Computed values

[transition-state theory on HSE06-D3(BJ)//r2SCAN+rVV10] non-crystalline Al2O3 with 7.2 surface OH groups per square nanometer, MoO2Cl2 adsorbed on a full inhibitor layer of butanoic acid (bound by nPrCOOH + OH* → C4H7O2* + H2O; 4.5 per nm²), supercell area 1.11 nm², p_gas = 10 Pa (remark: not checked against measurements; one patch of a glass that a learned potential made; the slab has a lower form; with estimated vibrations): log10 of the equilibrium fractional coverage by the intact molecule, ignoring reactions (400 °C) = -9.3
[transition-state theory on optB88-vdW//r2SCAN+rVV10] clean W(110), MoCl5 adsorbed on a full inhibitor layer of thiophene (bound by thiophene → C4H4S*; 2.7 per nm²), supercell area 1.48 nm², p_gas = 10 Pa (remark: not checked against measurements; the adsorbed precursor is ionized, so this holds only at about one per cell; with estimated vibrations): log10 of the equilibrium fractional coverage by the intact molecule, ignoring reactions (400 °C) = -1.0
[transition-state theory on optB88-vdW//r2SCAN+rVV10] non-crystalline SiO2 with 4.1 surface OH groups per square nanometer, (1-ethyl-1,4-cyclohexadiene)(ethylbenzene)ruthenium adsorbed on a full inhibitor layer of trimethoxy(propyl)silane (bound by Si(nPr)(OMe)3 + H* → SiC5H13O2* + CH4O; 2.8 per nm²), supercell area 1.45 nm², p_gas = 10 Pa (remark: not checked against measurements; crowded by its periodic images; one patch of a glass that a learned potential made; the slab has a lower form; with estimated vibrations): log10 of the equilibrium fractional coverage by the intact molecule, ignoring reactions (250 °C) = -7.3
[transition-state theory on r2SCAN+rVV10] amorphous Si3N4 with surface densities of 4.3 NH2 and 4.3 NH per nm², HfCl4 adsorbed on a full inhibitor layer of butyltrihydroxysilane (bound by Si(nBu)(OH)3 + NH2* → SiC4H11O3* + NH3; 3.4 per nm²), supercell area 1.16 nm², p_gas = 10 Pa (remark: not checked against measurements; it binds more strongly between the inhibitors; one patch of a glass that a learned potential made; rates may be too high at low temperature; the slab has a lower form; with estimated vibrations): log10 of the equilibrium fractional coverage by the intact molecule, ignoring reactions (250 °C) = -4.5